Calculations on the reaction CH3CH(CH)NC(CH3)NCH(CH3)CH3* → CH3CH(CH)NC(CH3)NCH(CH2)CH3* + H* on Co(0001) with rev-vdW-DF2 (remark: this method missed its lab check) yield an activation barrier from the adsorbed reactant of 0.74 eV.